Crystal; Case; Theory; Ionization energy [eV]
AlCl3 (aluminium trichloride); Sn replacing Al in a sheet, on 1 of 8 sublattice sites; mBEEF; 6.26